| Formula | Symmetry | Case | Theory | Remark | Result |
|---|---|---|---|---|---|
| Au4Ag3Bi | Pmma | Li substituting for Au (site 1 of 2), 1 in 16 | PBEsol | - | density of states within about 0.4 eV of the Fermi energy 0.278 states/eV per atom |
| GaPdLa2 | P4/mmm, tetragonal | (110) facet, 7.7 Å slab | PBEsol | doubtful | density of states within about 0.2 eV of the Fermi energy 0.896 states/eV per atom |
| Cd3Zn4Se7 | R3 | - | HSE06 | - | computed widest gap in the density of states around E_F 1.947 eV; computed occupied-unoccupied gap 1.947 eV |
| SbSe2 | R-3m, rhombohedral | freestanding sheet, 2-layer | LDA | doubtful: the result may have an error that comes from the set-up or the analysis | vacuum work function 5.45 eV |
| ZnRh4Hf2Sc | R-3m, rhombohedral | substitutional Hg on the Zn site, substitution level 1/4 | AM05 | - | density of states within about 0.4 eV of the Fermi energy 0.566 states/eV per atom |
| RuTaSi | P2_1/m, monoclinic | (010) facet, 7.4 Å slab | vdW-DF2 | - | density of states within about 0.2 eV of the Fermi energy 0.754 states/eV per atom |
| AlB2 | P-3m1 | Re substituting for Al, 1 in 18 | r2SCAN+SOC | - | density of states within about 0.4 eV of the Fermi energy 0.128 states/eV per atom |
| ordered PbS0.5Te0.5 | R3m, rhombohedral | (11-20) facet, 10.6 Å slab | HSE06 | - | γ_surf 0.23 J/m² |
| ZrCs2Br5I | I4mm, tetragonal | substitutional Ba on the Cs site, substitution level 1/8 | AM05 | doubtful: it includes the strain energy of another functional's geometry | energy of substitution -0.37 eV |
| BiZr2O2 | I4/mmm, tetragonal | - | HSE06 | - | computed band gap E_g 0.00 eV |
| Mo2WZrS8 | P3m1, trigonal | neutral S vacancy defect (site 4 of 8), relative to the pure elements, supercell of 36 atoms | LDA | doubtful: it includes the strain energy of another functional's geometry | energy of formation 3.62 eV |
| SnZn5Ti2 | Pbam, orthorhombic | substitutional Ag on the Zn site (site 3 of 3), substitution level 1/20 | r²SCAN | - | density of states within about 0.4 eV of the Fermi energy 0.437 states/eV per atom |